We ran r²SCAN on Ru replacing Cu at the coincident-site interface formed by Al-terminated θ-CuAl$_2$(001) and Ta-terminated WC-type TaN(0001) (1 solute per 1.08 nm², 3:15 surface unit cell match, twist angle 15°, TaN strain 0.1% and -3.7%) (remark: this method missed its lab check; an idealized interface, with no sites tried inside the TaN; the host has moments that may be an artifact; the conductor would break within itself first; the fracture surfaces are metastable) and found that its Rice-Wang change in the work of separation per solute atom (negative if embrittling) (solute on the CuAl2 fracture surface) is -0.17 eV and its change in the work of separation per area (solute on the CuAl2 fracture surface) is -0.03 J/m².
When interstitial N at the metastable form of the coincidence interface of IrAl(110) with O-terminated α-quartz SiO2(0001) (1 solute per 1.27 nm², 10:6 surface unit cell match, twist angle 0°, SiO$_2$ strain 1.4% and -0.6%) is calculated with RPBE (remark: the same calculation in r2SCAN missed its lab check; an idealized interface, with no sites tried inside the SiO2; the partner has distorted; the clean interface may be only metastable; the conductor would break within itself first; the fracture surfaces are metastable; the bare oxygen-rich face may have a lower form), the Rice-Wang change in the work of separation per solute atom (negative if embrittling) (solute on the IrAl fracture surface) is -0.60 eV.
We ran RPBE on Si impurity at the bcc-W Σ19(116)[1$\bar{1}$0] STGB (areal solute density 1/0.62 nm⁻²) (remark: only its sign in r2SCAN was checked against measurements) and found that its Rice-Wang change in the work of separation per solute atom (negative if embrittling) (solute at its most stable site on either fracture surface) is -0.58 eV.
We ran r²SCAN on Cr at the Σ13 (510)[001] symmetric tilt grain boundary in bcc Mo (areal solute density 1/0.76 nm⁻²) (remark: only its sign was checked against measurements) and found that its Rice-Wang change in the work of separation per solute atom (negative if embrittling) (solute at its most stable site on either fracture surface) is -0.60 eV and its change in the work of separation per area (solute at its most stable site on either fracture surface) is -0.13 J/m².
When Al at the coincidence interface of Ru(0001) with N-terminated WC-type TaN(0001) (one solute atom per 1.01 nm², matched at 16:13 surface cells, rotated by 13.9°, TaN strained by 2.2% and 2.2%) is calculated with GGA-PBEsol (remark: the same calculation in r2SCAN missed its lab check; an idealized interface, with no sites tried inside the TaN; the fracture surfaces are metastable), the Rice-Wang change in the work of separation per solute atom (negative if embrittling) (solute on the Ru fracture surface) is -0.07 eV.
When N at the Rh(111)/TiN(001) coincidence interface (1 solute per 1.00 nm², 16:11 surface unit cell match, twist angle 4.3°, TiN strain 2.4% and -0.8%) is calculated with RPBE (remark: the same calculation in r2SCAN missed its lab check; an idealized interface, with no sites tried inside the TiN), the Rice-Wang change in the work of separation per solute atom (negative if embrittling) (solute on the TiN fracture surface) is 0.33 eV.
When Cu substituting for Al at the coincidence interface of NiAl(110) with bcc Ta(110) (one solute atom per 0.70 nm², matched at 2:3 surface cells, rotated by 0°, Ta strained by 0.1% and 0.1%) is calculated with RPBE (remark: the same calculation in r2SCAN missed its lab check; an idealized interface, with no sites tried inside the Ta; the conductor would break within itself first), the Rice-Wang change in the work of separation per solute atom (negative if embrittling) (solute on the NiAl fracture surface) is 0.19 eV.
We ran r²SCAN on substitutional Cu on W sites at the WSi$_2$(110)/TaN(0001) interface (tetragonal WSi$_2$, Ta-terminated WC-type TaN) (1 solute per 0.71 nm², 4:9 surface unit cell match, twist angle 0.2°, TaN strain 3.1% and 2.3%) (remark: this method missed its lab check; an idealized interface, with no sites tried inside the TaN; the host has moments that may be an artifact; the conductor would break within itself first) and found that its Rice-Wang change in the work of separation per solute atom (negative if embrittling) (solute on the WSi2 fracture surface) is -0.74 eV and its change in the work of separation per area (solute on the WSi2 fracture surface) is -0.17 J/m².
When Sn at the Σ3 (111)[1-10] symmetric tilt grain boundary in fcc Ir (one solute atom per 0.77 nm²) is calculated with GGA-PBEsol (remark: only its sign in r2SCAN was checked against measurements), the Rice-Wang change in the work of separation per solute atom (negative if embrittling) (solute left where the cleavage finds it) is -2.02 eV.
When Ti substituting for Co at the coincidence interface of Si-terminated CoSi2(111) with Ru(0001) (one solute atom per 0.86 nm², matched at 7:13 surface cells, rotated by 5.2°, Ru strained by 2% and 2%) is calculated with RPBE (remark: the same calculation in r2SCAN missed its lab check; an idealized interface, with no sites tried inside the Ru; the conductor would break within itself first), the Rice-Wang change in the work of separation per solute atom (negative if embrittling) (solute on the CoSi2 fracture surface) is 0.83 eV.
We ran r²SCAN on S_Co at the CSL interface between B20-type CoSi(001) and bcc Ta(110) (area per solute 1.15 nm², surface cell ratio 6:15, relative rotation 1°, residual Ta strain 2.7% / -3.2%) (remark: this method missed its lab check; an idealized interface, with no sites tried inside the Ta; r2SCAN probably overstates its magnetism; a lower, rearranged form isn't counted; the host has moments that may be an artifact; the interface was relaxed in a higher electronic state; a lower, rearranged form on a fracture surface isn't counted; the conductor would break within itself first) and found that its Rice-Wang change in the work of separation per solute atom (negative if embrittling) (solute on the Ta fracture surface) is -3.40 eV and its change in the work of separation per area (solute on the Ta fracture surface) is -0.47 J/m².
When Mo substituting for Si at the (112)[1-10] symmetric tilt grain boundary in C11b WSi2 (one solute atom per 0.82 nm²) is calculated with GGA-PBEsol (remark: not checked against measurements), the Rice-Wang change in the work of separation per solute atom (negative if embrittling) (solute at its most stable site on either fracture surface) is 0.08 eV.